{"compound": "TaW8", "space_group": "I4/mmm", "method": "r2SCAN+rVV10", "shear modulus [GPa]": 153, "Young's modulus [GPa]": 394}
{"compound": "trigonal sodium barium tantalum oxide NaBa2Ta3O9", "space_group": "No. 164", "method": "r2SCAN+rVV10", "shear modulus [GPa]": 110, "Young's modulus [GPa]": 281}
{"compound": "monoclinic hafnium zirconium carbide Hf5ZrC6", "space_group": "No. 12", "method": "r2SCAN", "shear modulus [GPa]": 191, "Young's modulus [GPa]": 453}
{"compound": "hexagonal Ba8AgZn7(CO3)8F16", "space_group": "No. 174", "method": "r2SCAN", "shear modulus [GPa]": 34, "Young's modulus [GPa]": 87}
{"compound": "Hf2TaC2", "space_group": "C2/c", "method": "PBEsol", "shear modulus [GPa]": 137, "Young's modulus [GPa]": 337}
{"compound": "trigonal ruthenium platinum boride Ru15PtB24", "space_group": "No. 156", "method": "r2SCAN", "shear modulus [GPa]": 169, "Young's modulus [GPa]": 429}
{"compound": "hexagonal Ba-Mg-Au compound BaMg2Au3", "space_group": "No. 191", "method": "r2SCAN", "shear modulus [GPa]": 25, "Young's modulus [GPa]": 67}
{"compound": "orthorhombic Ru-Pt compound Ru63Pt", "space_group": "No. 42", "method": "r2SCAN", "shear modulus [GPa]": 207, "Young's modulus [GPa]": 515}
{"compound": "trigonal Ni-Au-Sn compound NiAuSn2", "space_group": "No. 164", "method": "r2SCAN", "shear modulus [GPa]": 40, "Young's modulus [GPa]": 107}
{"compound": "orthorhombic lithium sulfocyanate", "space_group": "No. 62", "method": "r2SCAN", "shear modulus [GPa]": 13, "Young's modulus [GPa]": 32}
{"compound": "pyrochroite Mn(OH)2", "space_group": "P-3m1", "method": "r2SCAN", "shear modulus [GPa]": 29, "Young's modulus [GPa]": 73}
{"compound": "Y2Fe2Si2B", "space_group": "C2/m", "method": "r2SCAN", "shear modulus [GPa]": 76, "Young's modulus [GPa]": 181}